Computed values

r2SCAN predicts that Ba₂Al₂Te₅ (Pbca) has a magnetic moment of 0.00 μB per atom.
r2SCAN predicts that Gd₂UO₆ (Immm) has a magnetic moment of 0.00 μB per atom.
r2SCAN predicts that La₂Er₂Mg₂InAl (P4mm) (remark: 4f moments left out) has a magnetic moment of 0.00 μB per atom.
r2SCAN gives BiNbO₄ (bismuth niobate) (C222₁) a magnetic moment of 0.00 μB per atom.
HSE06 gives LaTcO₂N (Pnma) a magnetic moment of 0.00 μB per atom.
r2SCAN gives WB₆ (P6₃/m) a magnetic moment of 0.00 μB per atom.
r2SCAN0 gives boron oxide-I a magnetic moment of 0.00 μB per atom.
r2SCAN+rVV10 predicts that FeHfNS2 (P3m1) has a magnetic moment of 0.00 μB per atom.
PBEsol gives Co₆Ni₅Zn (P4/mmm) (remark: the magnetic order is undecided) a magnetic moment of 0.98 μB per atom.
r2SCAN gives BaCa₂O₃ (C2/m) a magnetic moment of 0.00 μB per atom.
r2SCAN gives CuSc₂TaN₄ (Cm) a magnetic moment of 0.00 μB per atom.
r2SCAN gives Li₈NbSe₆ (R-3) a magnetic moment of 0.07 μB per atom.